Compound  Space group  System  Theory  Remark  Highest long-lived on-site d-electron moment in the paramagnetic (PM) phase [μB]  max. d-shell μ_inst [μB]
NiFe2B2  P4/mbm  platinum substituting for nickel, 1 in every 8 substituted  PBEsol+DMFT  -  0.862  1.909
Heusler Co2FeGe  -  silver substituting for iron, 1 in every 8 substituted  PBEsol+DMFT  -  2.594  2.777
Co3TeO6  R3  Sr substituting for Co (site 3 of 3), 1 in 12  PBEsol+DMFT  not the ground state  2.870  2.898
D03 Fe3Ga  Fm-3m  Mn substituting for Ga, 1 in 8  PBEsol+DMFT  -  2.943  3.270
wolframite WNiO4  -  bismuth substituting for nickel, 1 in every 4 substituted  PBEsol+DMFT  not the ground state  1.875  1.915
Al2CuO4  I41/amd  beryllium substituting for aluminum, 1 in every 8 substituted  PBEsol+DMFT  -  0.904  1.036
Ruddlesden-Popper SnBa2O4  -  niobium substituting for tin, 1 in every 5 substituted  PBEsol+DMFT  -  0.935  1.500
NiPtFe4  -  (110)-cut slab, around 8 Å in thickness, indices relative to the ordered structure's axes, outermost Fe exchanged for Co  PBEsol+DMFT  -  2.281  2.628